Calculated properties

We ran r²SCAN+rVV10 on the reaction Si-CH3 + H2 → Si-H + CH4 of one molecule with one Si-CH3 bond in hydrogenated amorphous silicon carbonitride (SiCN:H) with 39% H (modelled as Si36N22C28H54) (at one 1.85 Å bond picked for a low product, with the attacked Si bonded to 2 N and 2 C, and the leaving C to 3 H and 1 Si at angles of 108°, 110° and 114° to the bond, in the product) (remark: the glass is a bond-switching model) and found that its attacked-Si Bader charge is 2.92 e and its QTAIM charge of the molecule's attacking H atom is -0.68 e.